{"formula": "Ba₃Sr₂As₃", "sg": "P6₃/mcm", "xc": "r2SCAN+rVV10", "in-plane electron effective mass m*_ab [m_e]": 0.53, "electron effective mass along c [m_e]": 0.28}
{"formula": "Ca₂CuCoN₂", "sg": "Pmmm", "xc": "r2SCAN shifted to the HSE06 gap", "589 nm absorption coefficient due to k-conserving transitions [per μm]": 25}
{"formula": "Cu₂HgSnTe₂Se₂", "sg": "C2", "xc": "r2SCAN+rVV10", "Cu RMS displacement per axis at 298 K [Å]": 0.142, "Hg RMS displacement per axis at 298 K [Å]": 0.157, "Sn RMS displacement per axis at 298 K [Å]": 0.110, "Te RMS displacement per axis at 298 K [Å]": 0.115, "Se RMS displacement per axis at 298 K [Å]": 0.116}
{"formula": "Co2NiAlC", "sg": "P4/mmm", "xc": "r2SCAN with spin–orbit coupling", "m_orb(Co) for M ∥ c [μ_B]": 0.027, "orbital moment of Co for a-axis magnetisation [μ_B]": 0.033}
{"formula": "ZnMnO₂", "sg": "Pna2₁", "xc": "r2SCAN with spin–orbit coupling", "magnetic anisotropy constant K [MJ/m³]": 0.0051, "magneto-crystalline anisotropy energy E_MCA [meV per magnetic atom]": 0.0016}
{"formula": "BaCa₂BiAs", "sg": "P4mm", "case": "n-type carriers", "xc": "HSE06 with spin–orbit coupling", "S (900 K, doping 1e+18 cm⁻³) [μV K⁻¹]": -490, "S (900 K, doping 1e+19 cm⁻³) [μV K⁻¹]": -301, "S (900 K, doping 1e+20 cm⁻³) [μV K⁻¹]": -164}
{"formula": "BaCoₓMg₁₋ₓF₄ (x = 0.25)", "sg": "Cmc2₁", "case": "configurationally random alloy", "xc": "r2SCAN+U", "total spin moment per atom [μB/atom]": 0.00}
{"formula": "BaAl2Se4", "sg": "Cccm", "case": "electrons", "xc": "r2SCAN with spin–orbit coupling", "max. power factor/τ (T = 600 K) [×10¹⁰ W/(m K² s)]": 16, "max. power factor/τ (T = 900 K) [×10¹⁰ W/(m K² s)]": 26}
{"formula": "TiV2MoO6", "sg": "R3", "xc": "r2SCAN+U", "Ti RMS displacement per axis at 0 K [Å]": 0.039, "V RMS displacement per axis at 0 K [Å]": 0.039, "Mo RMS displacement per axis at 0 K [Å]": 0.032, "O RMS displacement per axis at 0 K [Å]": 0.053}
{"formula": "Lu₂Ru₁.₂₅Sn₀.₇₅O₇", "sg": "Fd3̄m", "case": "configurationally random alloy", "xc": "r²SCAN", "total spin moment per atom [μB/atom]": 0.00}
{"formula": "CsInO", "sg": "Cmce", "xc": "r2SCAN+rVV10", "visible light transmittance of a 10 nm film [%]": 74}
{"formula": "Ba(AsF₆)F", "sg": "P1̄", "case": "promethium-on-barium substitution (Pm_Ba), in the growth that favours it most", "xc": "r2SCAN with HSE06 band edges", "defect formation energy at the valence band maximum (q = +1) [eV]": -2.20, "defect formation energy at the valence band maximum (q = 0) [eV]": 2.59, "defect formation energy at the valence band maximum (q = -1) [eV]": 6.19}
{"formula": "Yb₂IrGe₂", "sg": "C2/m", "case": "193Ir Mössbauer spectrum", "xc": "r²SCAN", "quadrupole splitting ΔE_Q of Ir [mm/s]": 2.86, "EFG V_zz (Ir) [×10²¹ V/m²]": 17.9, "η of the EFG at Ir": 0.46}
{"formula": "SrIrO₄", "sg": "Pbcm", "case": "193Ir Mössbauer spectrum", "xc": "r²SCAN", "quadrupole splitting ΔE_Q of Ir [mm/s]": -8.09, "EFG V_zz (Ir) [×10²¹ V/m²]": -52.2, "η of the EFG at Ir": 0.19}
{"formula": "Y₂MnSe₄", "sg": "Fd3̄m", "xc": "r2SCAN with spin–orbit coupling", "Mn orbital moment for magnetization along [110] [μ_B]": 0.010, "Mn orbital moment for magnetization along [1 1̄ 0] [μ_B]": 0.010}
{"formula": "columbite-type ZnV₂O₆", "case": "chlorine-on-oxygen substitution (Cl_O), site 8d at 0.08 0.12 0.6, in the growth that favours it most", "xc": "r2SCAN with HSE06 band edges", "remark": "further charges may be stable", "defect formation energy at the valence band maximum (q = +1) [eV]": -0.46}
{"formula": "HgCd3S4", "sg": "Pmn21", "xc": "r2SCAN+rVV10", "rms displacement of Hg along the a axis at 298 K [Å]": 0.169, "r.m.s. amplitude of vibration of mercury parallel to the b axis at 298 K [Å]": 0.170, "298 K rms displacement ⟨u_c²⟩^(1/2) of mercury atoms [Å]": 0.172, "rms displacement of Cd along the a axis at 298 K [Å]": 0.140, "r.m.s. amplitude of vibration of cadmium parallel to the b axis at 298 K [Å]": 0.141, "298 K rms displacement ⟨u_c²⟩^(1/2) of cadmium atoms [Å]": 0.145}
{"formula": "hexagonal molybdenum mononitride (101̄1)/CdSb-type zinc monoarsenide (001) interface", "xc": "r2SCAN+rVV10 with HSE06 band edges", "remark": "this method failed a lab check: a barrier's change between two metals on one substrate", "n-type barrier height [eV]": 0.44, "p-type barrier height [eV]": 0.47}
{"formula": "Y₅Co₂", "sg": "C2/c", "xc": "r²SCAN", "mean spins by Hirshfeld partitioning (Co) [μB]": 0.80}
{"formula": "La₂Ni₃IrGa₄", "sg": "P4̄m2", "xc": "r²SCAN", "magnitude of the Ir quadrupole coupling constant [MHz]": 226, "highest zero-field quadrupole resonance frequency of the Ir nuclei [MHz]": 113}
{"formula": "monoclinic ZrO₂", "case": "potassium in an interstitial position (Kᵢ), in the growth that favours it most", "xc": "r2SCAN with HSE06 band edges", "remark": "further charges may be stable", "defect formation energy at mid-gap [eV]": 3.73}
{"formula": "amorphous Si₂N₂O", "case": "fluorine-on-nitrogen substitution (F_N), mean over sites", "xc": "r²SCAN", "remark": "the same calculation in HSE06 failed its lab check in oxides; a learned potential made the glass", "transition level ε(+1/+2) measured from the VBM [eV]": 1.30, "transition level ε(0/+1) measured from the VBM [eV]": 0.83, "transition level ε(0/+2) measured from the VBM [eV]": 1.07}
{"formula": "Ba₃Pd₆Al₂", "sg": "Im3̄m", "xc": "r²SCAN", "magnetic moment [μB/atom]": 0.00}
{"formula": "Sr2Sb2O2Se3", "sg": "C2/m", "case": "F on Se's site, site 4i at 0.37 0 0.3", "xc": "HSE", "remark": "By its imaginary polar vibration the perfect crystal would distort at 0 K, and these numbers are for the undistorted form", "transition level ε(-1/+1) measured from the VBM [eV]": 0.59, "transition level ε(-1/+1) measured down from the CBM [eV]": 0.57}